First-principles data

HSE predicts that Cu5Ge2S7 in Cc has a calculated band gap of 0.00 eV.